Computed values

Calculations on SrAg2Zn (R3m) with hybrid DFT (HSE06) yield a volume of 25.3 Å³/atom. Calculations on V3Al (P4/mmm) with DFT (r2SCAN) yield a ρ(300 K) of 35.6 micro-ohm cm.